Ru2BaSb2 (I4/mmm) by r²SCAN, for the best-conducting or the mean polarisation (remark: above a zero of ε1 at 0.91 eV that is too damped to count) => energy of the first plasmon for the polarisation of highest conductivity or averaged over polarisations 9.66 eV
NiCaSi2 (Cmcm) by r²SCAN, for the best-conducting or the mean polarisation => energy of the first plasmon for the polarisation of highest conductivity or averaged over polarisations 16.01 eV
Cd2Mg4Y2Te (I4/mmm) by r²SCAN, for the best-conducting or the mean polarisation => energy of the first plasmon for the polarisation of highest conductivity or averaged over polarisations 12.75 eV
SnGa2Pt2 (P-3m1), wavelength: 633, thickness: 10 by PBEsol, for the best-conducting or the mean polarisation => energy of the first plasmon for the polarisation of highest conductivity or averaged over polarisations 13.12 eV
SnPt2Y (P63/mmc) by r²SCAN, for the best-conducting or the mean polarisation => energy of the first plasmon for the polarisation of highest conductivity or averaged over polarisations 13.33 eV
Ac2RaTe3S3 (C2/m) by r²SCAN+rVV10, for the best-conducting or the mean polarisation => energy of the first plasmon for the polarisation of highest conductivity or averaged over polarisations 2.63 eV
InCaSe2 (P4/nmm), wavelength: 633, thickness: 10 by PBEsol, for the best-conducting or the mean polarisation => energy of the first plasmon for the polarisation of highest conductivity or averaged over polarisations 1.59 eV, photon energy at which the imaginary part of the interband dielectric function reaches 1 (highest-conductivity polarization or polarization average) 1.73 eV
Zr2SiAs3 (P-4m2) by r²SCAN+rVV10, for the best-conducting or the mean polarisation => energy of the first plasmon for the polarisation of highest conductivity or averaged over polarisations 19.25 eV